First-principles data

Sn<sub>3</sub>SeS<sub>3</sub>Te<sub>2</sub> in P3m1, #156 by HSE06+D3(BJ) => calculated band gap 0.00 eV
Nb<sub>2</sub>AuC in P6<sub>3</sub>/mmc, #194, (11-20)-plane biaxial strain: +3% by PBEsol => calculated band gap 0.00 eV
MgNi2Al in P4/mmm by r2SCAN => calculated band gap 0.00 eV
SbCl5 in P21/c by vdW-DF-cx => calculated band gap 1.67 eV